- gaseous B(SH)2, name: bis(sulfanyl)boron: ωB97M-V without VV10//ωB97X-D3(BJ) (remark: not checked against measurements) mean static electronic polarisability 9.05 Å3
- Co at the coincidence interface of Ru(0001) with β-Si3N4(0001), substituting on the most compressed Ru site, one solute atom per 1.58 nm², matched at 25:3 surface cells, rotated by 30°, Si3N4 strained by 2.6% and 2.6%: DFT (r2SCAN) (remark: not checked against measurements; an idealized interface, with no sites tried inside the Si3N4) energy of the segregated solute minus that of the solute on a substitutional site in bulk Ru -0.35 eV
- gas-phase dissociation Zr(OMe)4(CO) → Zr(OMe)3(CO) + OCH3: B2GP-PLYP-D3(BJ)//ωB97X-D3(BJ) (remark: not checked against measurements) ΔE_diss(0 K) 4.47 eV
- vanadium trialuminide (Al3V) (I4/mmm), Al-on-vanadium antisite (Al_V), D022 structure: LAK + defect scattering theory (remark: not checked against measurements; only the initial slope, as a whole at.% may add far less; may not be converged with the cell's size; may not be converged with the k-points) orientationally averaged specific residual resistivity (dilute limit) 355 μΩ cm per at.%
- gas-phase reaction Al(N(CH3)2)2(Me-amd) → Al(CH3NC(CH2)NCH3)(N(CH3)2) + HN(CH3)2, Me-amd: N,N'-dimethylacetamidinate: CCSD(T)//PBE0-D3(BJ) (remark: not checked against measurements) reaction enthalpy ΔrH at T = 298 K 222.5 kJ/mol
- gas-phase dissociative electron attachment e⁻ + SiMe2Br → SiMe2 + Br⁻: B2GP-PLYP-D3(BJ)//ωB97X-D3(BJ) (remark: not checked against measurements) thermochemical threshold Eth(0 K) -0.09 eV
- In-Ga-Zn oxide (amorphous, 2:1:1 metal atomic ratio), O atom (neighbours Zn at 1.92 Å (which has 4 O), Zn at 1.95 Å (4 O), In at 2.15 Å (6 O), Ga at 2.19 Å (5 O); 3.09 Å from the defect) at an O vacancy holding one H (charge +1; as H on metal; the missing O was bonded to 1 Ga and 2 Zn; nearest metals Ga at 1.9 Å, Zn at 2.0 Å, Zn at 2.8 Å, Zn at 3.0 Å and Zn at 3.3 Å): LAK on r2SCAN geometries (remark: such values missed their lab check; a learned potential made the glass) ¹⁷O quadrupole coupling C_Q (eQV_zz/h) 1.92 MHz, quadrupole asymmetry parameter η 0.72
- Al3Sc (Pm-3m), Mo on Al's site at the coherent twin boundary on (111), a mirror twin: r2SCAN (VASP) ΔV_rel at a site remote from the fault plane 2.8 Å3
- bare rutile-phase SnO2(110) slab, reaction Sn(HCOO)4* + 4 H* (on O) → Sn vacancy holding 4 H + Sn(HCOO)4(g) at a top Sn atom (originally bonded to 5 O), 1.29 nm² cell: ωB97M-V//r2SCAN+rVV10 (remark: not checked against measurements; a state may be metastable; sensitive to the slab's thickness; the last uptake includes an O atom's return to its site) desorption energy (E_des) of the etch product 3.52 eV
- gas-phase electron-impact dissociative ionization SiCl3Br + e⁻ → Cl⁺ + SiCl2Br + 2e⁻: ωB97M-V//ωB97X-D3(BJ) (remark: not checked against measurements) thermochemical threshold Eth(0 K) 17.66 eV
- MoSi2 (I4/mmm), Ag migration by the vacancy mechanism, on Si's site, paired with a vacancy of Si: PBEsol on r2SCAN geometries (remark: the same calculation in r2SCAN missed its lab check; may not be converged with the cell's size) diffusion activation energy at constant vacancy concentration 0.98 eV
- Ta(110) with 25% of its top-layer atoms replaced by Ga: RPBE (remark: the added element's arrangement is assumed) work function Φ 4.24 eV
- the reaction cyclo[CH2CH2CH2CH2CHCH]* → cyclo[CH2CH2CH2CHCHCH]* + H* on Mo(110): optB88-vdW//rev-vdW-DF2 (remark: not checked against measurements) ΔEr (each adsorbed species calculated separately) -0.49 eV
- aqueous [Pb(HO2)(H2O2)(OH)(H2O)], seesaw, singlet, ligand bound by 1 O and 1 OH, protonated at O ×2 and coordinated O; ligand, in any protonation state: peroxide: ωB97M-V/SMD//B3LYP-D4 with 12 explicit outer waters Σq_IAO(outer H2O) -0.14 e
- AbA CbC-stacked heterobilayer of Janus H-MoSTe (Te-Mo-S from bottom to top) on WSe2, sites lettered from the bottom, anions in capitals, strained to a common lattice: DFT (LDA) (remark: not checked against measurements) energy measured from that of the AbA BaB registry 51.94 meV per unit cell, vdW gap d_vdW (atomic plane to atomic plane) 3.513 Å, potential step (top vacuum minus bottom vacuum) -1298.4 mV, interlayer shear mode of rigid layers 6.4 1/cm, interlayer breathing mode of rigid layers 22.4 1/cm
- amorphous InGaZnO4 of low density (4.75 g/cm³), Zn atom (bonded to 4 O; 2.27 Å from the defect) at an O vacancy (charge +2; the missing O was bonded to 2 In and 1 Zn; nearest metals In at 2.2 Å, Zn at 2.3 Å, In at 2.4 Å, Ga at 3.2 Å and In at 3.5 Å): DFT (r2SCAN) (remark: such values missed their lab check; a learned potential made the glass; includes a lasting rearrangement of the glass) ⁶⁷Zn quadrupole coupling C_Q (eQV_zz/h) 42.0 MHz, quadrupole asymmetry parameter η 0.29
- the reactant complex of the gas-phase protolysis TaCl5 + HN(CH3)2 → Ta(N(CH3)2)Cl4 + HCl, singlet: ωB97X-D3(BJ) Ta–Cl distance (bond broken in the reaction) 2.34 Å, Mayer bond order of the Ta–Cl bond broken in the reaction 1.08, H–N distance (bond broken in the reaction) 1.02 Å, Mayer bond order of the H–N bond broken in the reaction 0.94, distance between the Ta and N atoms that become bonded in the reaction 2.36 Å, Ta-N MBO (bond formed on reaction) 0.43
- interstitial O in amorphous In-Ga oxide (In:Ga = 1:5), charge -1, with O bonded to Ga at 1.99 Å, Ga at 2.00 Å, In at 2.11 Å: DFT (r2SCAN) (remark: a learned potential made the glass) net Bader charge of that oxygen atom -1.01 e
- Cl atom loss from the rearranged gas-phase CCl2I2⁺ ion to give CClI2⁺: ωB97M-V//ωB97X-D3(BJ) (remark: not checked against measurements) energy of dissociation at 0 K 1.28 eV
- monoclinic ZrO2(-111), hydroxylated (4.5 bridging OH per nm²), reaction MoCl5 → MoCl4* + Cl*, 1.33 nm² cell, gas at 10 Pa: transition-state theory on rev-vdW-DF2//r2SCAN+rVV10 (remark: this method missed its lab check on sticking probabilities; an unconfirmed saddle; includes a rearrangement of the surface; other bonds change too; the product can fall back, so it assumes a further step that takes 1 s; the saddle may be that of another motion; with estimated vibrations) lg(r_net / s⁻¹) per site, competing pathways excluded, T = 150 °C 3.5, lg(r_net / s⁻¹) per site, competing pathways excluded, T = 250 °C 2.8, lg(r_net / s⁻¹) per site, competing pathways excluded, T = 350 °C 2.3, lg(r_net / s⁻¹) per site, competing pathways excluded, T = 450 °C 2.0
- cobalt disilicide (CoSi2) (Fm-3m), unsupported nanowire of diameter 1.32 nm with its axis along [110], made, 41 atoms per repeat, as Co14Si27, 300 K, current along the wire: PBEsol on rescaled r2SCAN geometries (remark: not checked against measurements; functionals differ widely on its moments; its moments gain little, and may vanish with more k-points) ballistic conductance G with a rigid -0.2 eV shift of the Fermi level 11.2 G₀, ballistic conductance G with a rigid -0.1 eV shift of the Fermi level 10.5 G₀, ballistic conductance G with a rigid +0.1 eV shift of the Fermi level 10.5 G₀, ballistic conductance G with a rigid +0.2 eV shift of the Fermi level 10.9 G₀
- SF4 adsorbed on bare Si(100), with buckled dimers (p(2×2)), coverage 0.85 per nm², reacted: split into SF (on Si) and 3 × F (on Si), 3 S-F bonds opened: ωB97M-V//r2SCAN+rVV10 (remark: the same calculation in r2SCAN+rVV10 missed its lab check; other products may be lower) adsorption energy of the reacted state relative to the gas-phase molecule (negative if exothermic) -9.01 eV
- hexagonal lanthanum oxide (P-3m1), Mn dopant on a La site (Mn_La), net spin 4 μB at charge 0 and 5 μB at charge -1: hybrid DFT (HSE06) (remark: a lower electronic state was found; the carrier changes its orbital on the way; one vibration describes it poorly; such barriers missed their lab check, and real ones can be far lower) electron capture barrier from Marcus theory (initial charge state 0) 0.06 eV
- wurtzite-type AlN with yttrium substituted on 50% of the cation sites, stress-free, one quasi-random Al24Y24N48 cell, uniform polarization reversal through the layered hexagonal structure: DFT (r2SCAN) (remark: the same calculation in r2SCAN+rVV10 missed its lab check; real films switch at far lower fields) theoretical intrinsic coercivity from the steepest slope of the polarization-reversal path, forward 15.3 MV/cm, intrinsic coercive field from the maximum slope of the switching path, backward 16.7 MV/cm